DFT results

| formula | system | method | result |
|---|---|---|---|
| antipolar orthorhombic (Pbca) ZrO2 with N on 3.12% of the anion sites and F on 3.12% of the anion sites | unstrained Zr32O60N2F2 supercell | r2SCAN+rVV10 | Bader charge of Zr (average) 2.68 e; Bader charge of O (average) -1.35 e; Bader charge of N (average) -1.66 e; Bader charge of F (average) -0.82 e |
| O-deficient antipolar orthorhombic (Pbca) ZrO2 with 1.56% of the O sites vacant, uncompensated | epitaxially constrained to the polar phase's -2% biaxially strained (111) plane, in its own most stable orientation, Zr32O63 cell | r2SCAN+rVV10 | Bader charge of Zr (average) 2.65 e; Bader charge of O (average) -1.34 e |